formula & system & theory & remark & result \\
\hline
α-cristobalite SiO2(101) surface with 4.9 single silanol groups per nm² & C atom (in C4H12NO3Si; bonded to 3 H and Si; one of 2 alike) of the adsorbed product of the step O-SiMe2(NMe2)* + O3 → O-SiMe2(NMeCH2-OOOH)* (earlier: SiMe2(NMe2)2 binds at O-H and loses NMe2 as HNMe2), coverage 0.61 per nm² & r2SCAN ΔSCF on r2SCAN+rVV10 geometries & its lab check passed, but had no case like this; the product may have lower forms & C 1s XPS binding energy referred to the vacuum level of the surface before adsorption and calibrated to a single measured peak 289.80 eV \\
0.25 ML O(hcp)/Ru(0001)-(2×2) & C atom (bonded to H, C and N; C-C 1.36 Å, C-N 1.37 Å) of intact adsorbed imidazole, coverage 0.99 per nm² & RPBE ΔSCF on r2SCAN+rVV10 geometries & its lab check passed, but had no case like this; the hole is probably overscreened in this small cell & C 1s core-level binding energy (CLBE, Fermi-level reference, aligned to one measured peak) 285.80 eV \\